Computed values

Within DFT-PBEsol, a sulfur-on-bromine substitution (S_Br) in Ba3 Br1 In1 Se4 [Fmmm, orthorhombic] (on 1 of 4 sublattice sites) is found to have a substitution energy E_sub of 2.27 eV.
Within HSE06+D3(BJ), a sheet of Ag1 Br1 Cl1 [P21/m, monoclinic] (number of layers: 1) is found to have a theoretical VBM–CBM gap of 0.00 eV.